formula  symmetry  functional  calculated bandgap energy [eV]
V2InO6  #2  r2SCAN meta-GGA  0.38